Calculated properties

compound & system & functional & remark & quadrupole coupling C_Q of ¹⁷O [MHz] \\
\hline
underdense amorphous InGaZnO₄ of density 4.75 g/cm³ & O atom (bonded to 2 Ga and 1 Zn; 3.56 Å from the defect) at an O vacancy holding one H (charge -1; as H on metal; the missing O was bonded to 2 In, 1 Ga and 1 Zn; nearest metals Ga at 1.7 Å, Zn at 2.6 Å, In at 2.6 Å, In at 3.0 Å and Zn at 3.4 Å) & LAK on r2SCAN geometries & such values missed their lab check; a learned potential made the glass; it may ionize in a larger cell; metals trap two of the electrons, and in HSE06 such forms are almost never as stable as charge +1; includes a lasting rearrangement of the glass & 4.44 \\